Calculated properties

Task: estimate the HSE06 result for interstitial Cu in zinc-blende InP (F-43m) (charge +1) (remark: rough, as it relaxed to another structure than r2SCAN's; that move may be an artifact of one k-point).
Answer: distance from Cu to each of its 4th through 6th closest In neighbors 3.04 Å and radial spring constant between copper and the 4th to 6th closest indium atoms 0.9 eV/Å²